First-principles data

Q: What does WC give for InAsO4 (indium arsenate) (I41/a)?
A: The electron band mass is 0.17 mₑ.

Task: estimate the r²SCAN result for K2O (potassium oxide) (Pnma).
Answer: electron band mass 0.40 mₑ

Q: What does BEEF-vdW give for Li2SnGeSe2S2 (Cm)?
A: The electron band mass is 0.53 mₑ.

Task: estimate the r²SCAN result for CaZnGeS4 (I-4).
Answer: electron band mass 0.52 mₑ

Task: estimate the r²SCAN result for Ti2Pt2GeSi (R3m).
Answer: electron band mass 0.56 mₑ

Q: What does r²SCAN give for In5Sb3Se3 (Pmm2) (remark: doubtful: the gap is so narrow that the bands may be inverted)?
A: The electron band mass is 0.07 mₑ.

Q: What does r2SCAN+rVV10 give for CaMg5As4 (P-3m1)?
A: The electron band mass is 0.37 mₑ.

Task: estimate the GGA-PBEsol result for MgLi2SiSSe3 (Cm).
Answer: electron band mass 0.25 mₑ

Task: estimate the PBEsol+U result for MgZn5S3Se3 (P3m1).
Answer: electron band mass 0.16 mₑ

Q: What does MS-B86bl give for SrCaGe2TeS3 (Pm)?
A: The electron band mass is 0.66 mₑ.

Task: estimate the r²SCAN result for AlNbO4 (aluminum niobate) (I-4m2) (remark: doubtful).
Answer: electron band mass 0.57 mₑ

Q: What does r2SCAN+D3(BJ) give for Sn2HfS3Se3 (P3m1)?
A: The electron band mass is 0.45 mₑ.

Task: estimate the TASK result for MgPb3Sn2S6 (P3m1).
Answer: electron band mass 0.29 mₑ

Task: estimate the r²SCAN result for Ca5Au2O8 (I4/mmm).
Answer: electron band mass 0.54 mₑ

Q: What does r²SCAN give for ZnMoN2 (P63/mmc)?
A: The electron band mass is 0.53 mₑ.

Task: estimate the r²SCAN result for CaZn5S4Se2 (P3m1).
Answer: electron band mass 0.20 mₑ

Q: What does r2SCAN+D3(BJ) give for MgAsSe3 (R-3)?
A: The electron band mass is 0.57 mₑ.

Task: estimate the r²SCAN result for KNaAl2Po3Te (C2).
Answer: electron band mass 0.31 mₑ

Task: estimate the r²SCAN result for BeHgZn3S5 (R3m).
Answer: electron band mass 0.23 mₑ

Task: estimate the GGA-PBEsol result for RbOsF6 (R-3) (remark: doubtful).
Answer: electron band mass 5.92 mₑ

Task: estimate the TASK result for NaSbO2 (sodium antimonite) (C2/c).
Answer: electron band mass 0.42 mₑ

Task: estimate the r²SCAN result for Sr4TeSe3 (P4/mmm) (remark: doubtful).
Answer: electron band mass 0.37 mₑ

Task: estimate the GLLB-SC result for Ga2GeTe (I-42d).
Answer: electron band mass 0.03 mₑ

Q: What does r²SCAN give for In5P4Sb (I-4m2)?
A: The electron band mass is 0.05 mₑ.